Computed values

HSE06 on r2SCAN geometries run on glassy InGaZnO₄, Zn atom (bonded to 4 O; 3.50 Å from the defect) at interstitial H (charge -1; as H on metal; nearest metals Zn at 1.7 Å, Zn at 1.7 Å, Ga at 2.2 Å, In at 2.8 Å and In at 3.0 Å) (remark: such values missed their lab check; a learned potential made the glass; usually not the lowest form at this charge) finished: ⁶⁷Zn quadrupole coupling constant (C_Q) = 22.9 MHz